When the (010) surface of Sr3Ga3N5 (space group P-1) (ending in N over Sr, from the bulk band edges) is calculated with r2SCAN meta-GGA, the EA is 1.48 eV.